First-principles data

Co2Ni5 (space group C2/c)
functional: DFT-r2SCAN
bulk modulus: 222 GPa

Fe7Re2 (space group P-3m1)
functional: DFT-r2SCAN
bulk modulus: 230 GPa

brucite magnesium hydroxide
functional: r2SCAN+rVV10
bulk modulus: 61 GPa
measured: bulk modulus 39.6 GPa (brucite)

AlB6O18ScSr6 (space group R-3)
functional: DFT-r2SCAN
bulk modulus: 99 GPa

DySbTe3 (space group R3m)
functional: r2SCAN+rVV10
bulk modulus: 32 GPa

Ge5N2NaSr5 (space group Pmmn)
functional: DFT-r2SCAN
bulk modulus: 44 GPa

Zr5TaSi4 (space group P4/m)
functional: DFT-r2SCAN
bulk modulus: 150 GPa

SiW2 (space group Fddd)
functional: DFT-PBEsol
bulk modulus: 297 GPa

quaternary Heusler CoFeGaMn
functional: DFT-r2SCAN
bulk modulus: 136 GPa

Cu16Mg7MnSn8Te32 (space group I-42m)
functional: r2SCAN+rVV10
bulk modulus: 50 GPa

Cu3SiY2 (space group P21/m)
functional: DFT-r2SCAN
bulk modulus: 84 GPa

Nb5Re (space group Cmmm)
functional: DFT-r2SCAN
bulk modulus: 205 GPa

IrO6Sr3 (space group P21/c)
functional: DFT-r2SCAN
bulk modulus: 115 GPa

FeNi4Pt4 (space group I4/mmm)
functional: DFT-r2SCAN
bulk modulus: 234 GPa

Zr8In (space group I4/mmm)
functional: r2SCAN+rVV10
bulk modulus: 96 GPa

CaGa3Pt (space group I4mm)
functional: r2SCAN+rVV10
bulk modulus: 86 GPa